First-principles data

Calculations on CdCrIO6 (#149) with r2SCAN+U yield a shear modulus of 56 GPa and a Young's modulus of 147 GPa.

Calculations on a (0001)-oriented surface of LiGdTe2 (lithium gadolinium telluride) (#156) with r2SCAN yield a surface energy of 0.36 J/m2.

With r2SCAN+rVV10, we obtain for Bi2Te2S (R-3m) a lattice thermal conductivity in its best direction at 300 K by the Boltzmann equation in r2SCAN of 2.72 W/(m K).

Calculations on Gd3YO6 (Ia-3) with r2SCAN yield a largest atomic moment of 6.85 μB, a magnetisation of 0.00 T and a lead of parallel spins over the best other order of -4 meV per magnetic atom.